First-principles data

## PbCd3S2Se2 (Cm), -2% biaxial strain in the (100) plane
GGA-PBEsol results
volume: 27.7 Å^3/atom

## orthorhombic titanium vanadium niobium sulfide (TiV₂NbS₈) (Cmm2, orthorhombic)
GGA-PBE results
formation energy from the elements: -0.96 eV atom⁻¹

## Sr2HfZrO6 (Pmma)
SevenNet-l3i5 (machine-learned potential) results
frequency of the highest optical mode at Γ in the computed cell: 782.8 1/cm
energy relative to the ordered C2/m structure: 1.028 meV/atom

## MgCu2-type Al₂Ca
revTPSS results
average DOS within approximately ±0.2 eV of the Fermi level: 0.465 states/eV per atom

## monoclinic manganous iodide (MnI₂) (C2/m, monoclinic), +2.4% [010] uniaxial strain
rev-vdW-DF2 results
magnetic moment per atom: 0.00 μ_B/atom

## GeBi₂S₂Te₂, 2D sheet
WC results
calculated electronic band gap: 0.79 eV

## cubic lithium metaniobate
AM05 results
formation energy from the elements: -2.39 eV atom⁻¹
measured: LiNbO3 (R3c): formation enthalpy = -1338 kJ/mol

## monoclinic zirconium vanadium chromium nitride (Zr₄VCr₂N₇) (C2/m, monoclinic), same cell size and shape as Nb₄VCr₂N₇
r²SCAN results
magnetic moment per atom: 0.51 μ_B/atom